First-principles data

* the reaction HfNF2* → HfF2* + N* on Hf/N-terminated HfN(100): rev-vdW-DF2 (remark: the saddle has no imaginary mode on a rigid slab; a much lower path may exist) Hf-N distance in the transition state (breaking bond) 2.96 Å, net Bader charge on the adsorbate in the transition state -1.39 e, zero-point correction to the forward barrier -0.03 eV